Calculated properties

Q: What does a mean-field microkinetic model on RPBE//rev-vdW-DF2 (worse than guessing on published processes) give for thermal ALD of Rh on Rh(100) from Rh(MeCp)(chd), then O$_{2}$, then H$_{2}$ (doses: 10 Pa for 2 s then 100 Pa for 10 s then 100 Pa for 10 s, with 5 s purges, chd: 1,3-cyclohexadiene) (remark: this model missed its lab check; the model has no sink for the precursor's carbon, so any that stays limits growth; saturation is unsure, as dense layers rebuild the surface; etching; that may be false, as this functional puts deposition too far uphill; the outcome rests on a by-product's vapour pressure, which is very unsure; etching may be this functional's error)?
A: The net Rh deposition per ALD cycle at 400 °C is -2.2 atoms/nm².